Calculated properties

crystal & case & theory & result \\
\hline
gaseous SnMe3(NCO) & name: (isocyanato)trimethyltin & ωB97X-D3(BJ) & zero-point vibrational energy (ZPVE) 3.320 eV \\
gaseous LaOCl & name: chlorooxolanthanum & ωB97X-D3(BJ) & zero-point vibrational energy (ZPVE) 0.078 eV \\
gaseous Ti(NH3)⁺ & quartet, cation of: amminetitanium & ωB97X-D3(BJ) & zero-point vibrational energy (ZPVE) 1.031 eV; ω$_{min}$ (harmonic) 287 1/cm; maximum harmonic wavenumber ν̃_max 3555 1/cm \\
gaseous PH2F & name: fluorophosphine & ωB97X-D3(BJ) & zero-point vibrational energy (ZPVE) 0.541 eV \\